Calculated properties

Formula; Symmetry; Case; experiment; Functional; Formation energy [eV]
Ba3CaSn2; Ibam; neutral Ca vacancy, Ca-rich; -; r2SCAN; 1.99
wurtz-kesterite Ag2ZnSiS4; -; neutral sulfur vacancy defect (Vac_S), 2a position, fractional coordinates 0.41, 0.32, 0.27, sulfur-rich environment; -; r2SCAN; 2.52
Sc2In; P6_3/mmc; neutral indium vacancy defect (Vac_In), In-rich limit; -; r2SCAN; 2.64
La3Ir2; R-3; neutral iridium vacancy defect (Vac_Ir), Ir-rich limit; -; r2SCAN; 1.47
YbHgSn; P63mc; neutral Hg vacancy, Hg-rich; -; r2SCAN; 0.46
NaCuTe; P4/nmm; neutral tellurium vacancy defect (Vac_Te), Te-rich limit; -; r2SCAN; 2.61
ErZn11Al; C2/m; neutral Zn vacancy, site 2d at 0 0.5 0.5, Zn-rich; -; r2SCAN; 0.47
Mn2VGa; Fm-3m; neutral manganese vacancy defect (Va_Mn), Mn-rich limit; -; r2SCAN; 1.43
BaBi2Mo4O16; C2/c; neutral molybdenum vacancy defect (Vac_Mo), Wyckoff position 8f (0.0, 0.26, 0.85), in the Mo-rich limit; -; r2SCAN; 10.80
BiTa3O9; P2_1/m; neutral tantalum vacancy defect (Vac_Ta), 4f position, fractional coordinates 0.47, 0.01, 0.7, Ta-rich chemical potential; -; r2SCAN; 14.53
La3Pd4Ge4; Immm; neutral germanium vacancy defect (Vac_Ge), 4i site at (0, 0, 0.45), Ge-rich conditions; -; r2SCAN; 2.27
C14H13N5OZn; P-1; neutral carbon vacancy defect (Vac_C), 2i site at (0.35, 0.35, 0.5), C-rich conditions; -; r2SCAN+rVV10; 0.43
triclinic dimagnesium diborate; -; neutral oxygen vacancy defect (Vac_O), 2i site at (0.06, 0.86, 0.3), O-rich conditions; -; r2SCAN; 6.19
Sc2(CN2)3; R-3c; neutral Sc vacancy, Sc-rich; -; r2SCAN; 11.60
Ni7PtSi8; P-1; neutral Pt vacancy, Pt-rich; -; r2SCAN; 2.59
BaAu2P4; Fddd; neutral Ba vacancy, Ba-rich; -; r2SCAN; 4.15
Ca2AuZn7; P-4m2; neutral zinc vacancy defect (Vac_Zn), Wyckoff position 1b (0.5, 0.5, 0), in the Zn-rich limit; -; r2SCAN; 0.69
Ag3SnP7; P2_1/m; neutral phosphorus vacancy defect (Vac_P), 4f position, fractional coordinates 0.28, 0.09, 0.2, P-rich chemical potential; -; r2SCAN; 1.72
Zr4MnBi2; I4/mcm; neutral bismuth vacancy defect (Vac_Bi), Bi-rich limit; -; r2SCAN; 3.39
BaNi2Al9; P6/mmm; neutral nickel vacancy defect (Vac_Ni), Ni-rich limit; -; r2SCAN; 1.98
La2MnAgAs2O2; P-4m2; neutral lanthanum vacancy defect (Vac_La), La-rich limit; -; r2SCAN; 8.15
Rb3Ti3P7S25; P63; neutral P vacancy, site 6c at 0.13 0.64 0.51, P-rich; -; r2SCAN+rVV10; 2.35
CdZnS2; Pmc21; neutral Zn vacancy, Zn-rich; -; r2SCAN; 4.44
Sc2O2S (scandium oxysulphide); P6_3/mmc; neutral sulfur vacancy defect (Vac_S), S-rich limit; -; r2SCAN; 4.38
CrSe2; P-3m1; neutral Se vacancy, Se-rich; -; r2SCAN+rVV10; 1.42
VSbS4; C2/m; neutral antimony vacancy defect (Va_Sb), Sb-rich limit; -; r2SCAN+rVV10; 2.92
Sr3Au8Ge3; Pnnm; neutral germanium vacancy defect (Vac_Ge), 2d position, fractional coordinates 0, 0.5, 0.5, Ge-rich chemical potential; -; r2SCAN; 0.58
BiCu3S4; I-42m; neutral copper vacancy defect (Vac_Cu), Wyckoff position 2b (0, 0, 0.5), in the Cu-rich limit; -; r2SCAN; 0.86
1T-TiS2; P-3m1; neutral Ti vacancy, Ti-rich; -; r2SCAN+rVV10; 6.51
monoclinic lanthanum disulphide; -; neutral lanthanum vacancy defect (Vac_La), La-rich limit; -; r2SCAN; 8.67
bcc elemental antimony; -; neutral vacancy (Vac_Sb), Sb-rich limit; Sb (rhombohedral, R-3m): vacancy formation energy 1.4 eV; r2SCAN+rVV10; -0.73
CeHf3O8; P-1; neutral hafnium vacancy defect (Vac_Hf), 2i site at (0.22, 0.71, 0.48), Hf-rich conditions; -; r2SCAN; 14.38